Simulation summary

crystal & case & functional & remark & lowest-lying phonon scattering resonance frequency, phase-shift derived, sharp or broad [THz] \\
\hline
4H-carborundum & tin-on-carbon substitution (Sn$_{\mathrm{C}}$), 4H, hexagonal C site, charge state +1, 1 unpaired electron & r2SCAN + T-matrix & not checked against measurements; the defect's scattering is probably a little low; a charged defect's resonance can depend on the cell's size; leaves out scattering by the defect's spin or reorientation; rough, as its electronic state depends on the k-points & 3.6 \\